Simulation summary

Rb2SnTe5 (I4/mcm), (110) surface, ending in half a plane of Rb over Te, from the bulk band edges
functional: DFT-HSE06
valence band maximum below the vacuum level: 3.15 eV

CsCu2Sc3Te6(010) slab (C2/m), CsCu2Sc3Te6-terminated, with CsCu2Sc3Te6 beneath, from the bulk band edges
functional: r2SCAN+rVV10
valence band maximum below the vacuum level: 4.33 eV

(H3O)2ZrF6(11-2) slab (C2/c), F-terminated, with F, H and F beneath, from the bulk band edges
functional: DFT-HSE06
valence band maximum below the vacuum level: 10.83 eV

C13H14Cl2N2Zn(100) slab (P21/m), terminated by Cl (out of C2Cl), with Cl, ZnH2, 2 H, C2H2, N2H2, 2 C (out of C2Cl) and 2 H beneath, from the bulk band edges
functional: DFT-HSE06
valence band maximum below the vacuum level: 8.45 eV

AgCuInF6(001) slab (C2/c), terminated by a half layer of Ag, with F beneath, from the bulk band edges
functional: DFT-r2SCAN
valence band maximum below the vacuum level: 6.21 eV

Cd4Te3S (Pmm2), (100) surface, ending in Cd2TeS over Cd2Te2, from the bulk band edges
functional: r2SCAN+rVV10
valence band maximum below the vacuum level: 5.44 eV

palmierite-type Ba3Nb2O8(01-15) slab, O-terminated, with 2 O beneath, from the bulk band edges
functional: DFT-HSE06
valence band maximum below the vacuum level: 7.20 eV

Dy2Be2GeO7(101) slab (P-421m), Dy-terminated, with O beneath, from the bulk band edges
functional: DFT-HSE06
remark: 4f levels left out
valence band maximum below the vacuum level: 7.52 eV

ordered Mg0.25Cd0.25Zn0.5Te(110) slab (I-42m), Zn2Te2-terminated, with MgCdTe2 beneath, from the bulk band edges
functional: r2SCAN+rVV10
valence band maximum below the vacuum level: 5.70 eV

Cu6Fe2SnS8(110) slab (P-4m2), terminated by a half layer of Cu, with 2 S beneath, from the bulk band edges
functional: DFT-r2SCAN
valence band maximum below the vacuum level: 5.39 eV

Rb2AgVS4 (Fddd), (001) surface, ending in Rb over 2 S, from the bulk band edges
functional: r2SCAN+rVV10
valence band maximum below the vacuum level: 4.64 eV

NaTb(SO4)2·H2O(10-10) slab (P3121), terminated by a half layer of H, with a half layer of H, O (out of OH) and O beneath, from the bulk band edges
functional: DFT-r2SCAN
remark: 4f levels left out
valence band maximum below the vacuum level: 7.26 eV